Calculations on rhombohedral Mn2Fe4CdPb [No. 166] (on the lattice of Mn2Fe4CdGe) with TPSS yield a near-Fermi-level density of states (DOS, window half-width ≈ 0.2 eV) of 1.309 states/eV per atom, a DOS spin polarization near E_F of -24.21 % and a max. atomic spin moment m_s of 2.212 μ_B. With r2SCAN meta-GGA, we obtain for orthorhombic ZnCuOS [No. 47] a near-Fermi-level density of states (DOS, window half-width ≈ 0.2 eV) of 0.416 states/eV per atom and a Fermi-surface average of v_F of 4.219 10⁵ m/s. Calculations on rhombohedral Mn2NiAuSb2 [No. 160] with revPBE yield a near-Fermi-level density of states (DOS, window half-width ≈ 0.2 eV) of 0.226 states/eV per atom, a DOS spin polarization near E_F of 58.19 % and a max. atomic spin moment m_s of 3.973 μ_B. With GGA-PBEsol, we obtain for tetragonal Mg4As2Se [No. 123] a near-Fermi-level density of states (DOS, window half-width ≈ 0.2 eV) of 0.415 states/eV per atom. With GGA-PBEsol, we obtain for tetragonal NbMnN [No. 119] a near-Fermi-level density of states (DOS, window half-width ≈ 0.2 eV) of 0.682 states/eV per atom, a DOS spin polarization near E_F of -30.37 % and a max. atomic spin moment m_s of 3.106 μ_B. With rSCAN, we obtain for HfNb2N3 [I4/mmm] a near-Fermi-level density of states (DOS, window half-width ≈ 0.2 eV) of 0.341 states/eV per atom. With optB88-vdW, we obtain for monoclinic ScVMo2 [No. 10] (+3% biaxial strain in the (010) plane, other dimensions held) a near-Fermi-level density of states (DOS, window half-width ≈ 0.2 eV) of 1.069 states/eV per atom and a Fermi-surface average of v_F of 3.518 10⁵ m/s. With GGA-PBEsol, we obtain for A15 Ta3Si [No. 223] a near-Fermi-level density of states (DOS, window half-width ≈ 0.2 eV) of 1.051 states/eV per atom. Calculations on tetragonal Mg2Cu5 [No. 139] (+3% biaxial strain in the (001) plane, other dimensions held) with optB88-vdW yield a near-Fermi-level density of states (DOS, window half-width ≈ 0.2 eV) of 0.334 states/eV per atom. With GGA-PBEsol, we obtain for orthorhombic WVC2 [No. 25] a near-Fermi-level density of states (DOS, window half-width ≈ 0.2 eV) of 0.720 states/eV per atom and a Fermi-surface average of v_F of 3.042 10⁵ m/s. Calculations on PtCuAl4 [I422] with GGA-PBE yield a near-Fermi-level density of states (DOS, window half-width ≈ 0.2 eV) of 0.386 states/eV per atom. Calculations on orthorhombic In2Ga2AsSb3 [No. 44] (at 0.5 GPa) with TPSS yield a near-Fermi-level density of states (DOS, window half-width ≈ 0.2 eV) of 0.475 states/eV per atom. Calculations on orthorhombic Ti2TaNbN4 [No. 25] (on the lattice of Zr2TaNbN4) with GGA-PBEsol yield a near-Fermi-level density of states (DOS, window half-width ≈ 0.2 eV) of 0.453 states/eV per atom. Calculations on tetragonal VMoZn6 [No. 123] with vdW-DF yield a near-Fermi-level density of states (DOS, window half-width ≈ 0.2 eV) of 0.356 states/eV per atom. Calculations on monoclinic Ir2Pt2GeSi3 [No. 6] (+1% uniaxial strain along [100]) with r2SCAN meta-GGA yield a near-Fermi-level density of states (DOS, window half-width ≈ 0.2 eV) of 0.133 states/eV per atom, an E(ε) − E(0) of 1.566 meV atom⁻¹ and a tension-positive uniaxial stress of 3.337 GPa. Calculations on Hf7V [P-6m2] with GGA-PBEsol (remark: doubtful: the average over energy may be far from the value at the Fermi level itself, and can even change the other way) yield a near-Fermi-level density of states (DOS, window half-width ≈ 0.2 eV) of 1.213 states/eV per atom. Calculations on rhombohedral TiWCP [No. 160] (+1.2% biaxial strain in the (10-10) plane) with GGA-PBEsol yield a near-Fermi-level density of states (DOS, window half-width ≈ 0.2 eV) of 0.537 states/eV per atom, a Fermi-surface average of v_F of 3.826 10⁵ m/s, an E(ε) − E(0) of 4.772 meV atom⁻¹ and an average in-plane stress (tensile positive) of 4.967 GPa. Calculations on orthorhombic AuInClBr [No. 38] with r²SCAN+rVV10 (remark: doubtful) yield a near-Fermi-level density of states (DOS, window half-width ≈ 0.2 eV) of 0.045 states/eV per atom. With WC, we obtain for cubic TaRh3 [No. 221] (on the lattice of TaCo3) a near-Fermi-level density of states (DOS, window half-width ≈ 0.2 eV) of 0.399 states/eV per atom and a Fermi-surface average of v_F of 6.790 10⁵ m/s. Calculations on WMoSi4 [C2/m] (+2% biaxial strain in the (001) plane) with GGA-PBE yield a near-Fermi-level density of states (DOS, window half-width ≈ 0.2 eV) of 0.105 states/eV per atom. Calculations on cubic ReZn [No. 221] (on the lattice of MnZn) with GGA-PBE yield a near-Fermi-level density of states (DOS, window half-width ≈ 0.2 eV) of 0.814 states/eV per atom, a Fermi-surface average of v_F of 5.822 10⁵ m/s, a Voigt–Reuss–Hill shear modulus of 67.33 GPa, a modulus of elasticity (Hill average) of 186.8 GPa, a c11 of 283.0 GPa and a c12 of 272.8 GPa. With rev-vdW-DF2, we obtain for a 2D form of HfMo2Se5Te a near-Fermi-level density of states (DOS, window half-width ≈ 0.2 eV) of 0.252 states/eV per atom. With GGA-PBE, we obtain for rhombohedral SnSi4Ge5 [No. 160] a near-Fermi-level density of states (DOS, window half-width ≈ 0.2 eV) of 0.054 states/eV per atom. With optB88-vdW, we obtain for trigonal NbMoS2Se2 [No. 156] (on the lattice of TiMoS2Se2) a near-Fermi-level density of states (DOS, window half-width ≈ 0.2 eV) of 0.488 states/eV per atom.